Simulation summary

compound, space group, system, functional, remark, lattice thermal conductivity within one 100 nm grain (a) [W/(m K)], lattice thermal conductivity within one 100 nm grain (b) [W/(m K)], lattice thermal conductivity within one 100 nm grain (c) [W/(m K)]
monoclinic FeMn2BaSi2O9, No. 5, temp. 300 K, r2SCAN+U, -, 0.81, 1.5, 1.8
triclinic SrCaFeP2O8, No. 2, temp. 300 K, r2SCAN+U, -, 1.7, 1.7, 1.6
monoclinic Mg3CaSi4O12, No. 5, temp. 300 K, r2SCAN, -, 3.5, 2.9, 6.8
rhombohedral GeP2Se6, No. 146, temp. 600 K, r2SCAN+rVV10, -, 1.4, 1.4, 0.37
tetragonal Hf5Si4, No. 92, temp. 300 K, r2SCAN, "metallic, and in good metals electrons carry most of the heat; the lattice part leaves out scattering by electrons, so may be too high", 4.3, 4.3, 3.6
CdIn2SnAs4, I-42m, at 600 K, r2SCAN+rVV10, -, 2.5, 2.5, 2.4
zircon ThGeO4, -, temp. 600 K, r2SCAN, -, 3.9, 3.9, 4.2
CaIn2F8, C2/m, at 300 K, r2SCAN, -, 2.3, 2.2, 1.7
triclinic AuCe2P2O, No. 2, temp. 300 K, r2SCAN, -, 2.9, 1.5, 1.3
La2B4O9, P-1, at 300 K, r2SCAN, -, 3.9, 3.2, 3.5
Ag2CoCr2S6, C2/m, at 300 K, r2SCAN, "metallic, and in good metals electrons carry most of the heat; the lattice part leaves out scattering by electrons, so may be too high", 4.8, 4.6, 4.3
rhombohedral HoRbS2, No. 166, temp. 300 K, r2SCAN+rVV10, -, 4.1, 4.1, 2.0